{"compound": "ordered Mg0.75Hg0.25S", "space_group": "Cmmm", "method": "AK13", "electron effective mass m* [m0]": 0.31}
{"compound": "InGa2Al2As5", "space_group": "Imm2", "method": "MGGAC", "remark": "doubtful", "electron effective mass m* [m0]": 0.27}
{"compound": "CsGaSe2", "space_group": "C2/c", "method": "PBEsol", "remark": "doubtful", "electron effective mass m* [m0]": 0.62}
{"compound": "In2VAsO8", "space_group": "Amm2", "method": "PBEsol", "electron effective mass m* [m0]": 0.41}
{"compound": "RbKPdBr2Cl2", "space_group": "P2/m", "method": "AM05", "electron effective mass m* [m0]": 1.03}
{"compound": "TlHBr", "space_group": "Immm", "method": "PBEsol", "electron effective mass m* [m0]": 0.41}
{"compound": "Mg2HgZn2S5", "space_group": "R3m", "method": "PBEsol", "electron effective mass m* [m0]": 0.17}
{"compound": "Na7TaO6", "space_group": "R3", "method": "PBEsol", "electron effective mass m* [m0]": 0.42}
{"compound": "SrAuF5", "space_group": "P-1", "method": "HSE06", "remark": "doubtful", "electron effective mass m* [m0]": 2.61}
{"compound": "LaHgAsO", "space_group": "P4/nmm", "method": "r2SCAN+rVV10", "electron effective mass m* [m0]": 0.22}
{"compound": "Pb3Zn2S5", "space_group": "R3m", "method": "MS-PBEl", "electron effective mass m* [m0]": 0.45}
{"compound": "Cu2GaBS4", "space_group": "I-4", "method": "r2SCAN+SOC", "remark": "doubtful", "electron effective mass m* [m0]": 0.40}
{"compound": "Li3Nb3Fe2OsSn3", "space_group": "Imm2", "method": "r2SCAN", "remark": "doubtful", "electron effective mass m* [m0]": 0.41}
{"compound": "SrAlSiP3", "space_group": "P2_1", "method": "BLYP", "electron effective mass m* [m0]": 0.74}
{"compound": "Cs2SrMnBr6", "space_group": "Fm-3m", "method": "r2SCAN", "remark": "doubtful", "electron effective mass m* [m0]": 1.77}
{"compound": "KRb2Sc3Te6", "space_group": "Cm", "method": "PBEsol", "remark": "doubtful", "electron effective mass m* [m0]": 0.65}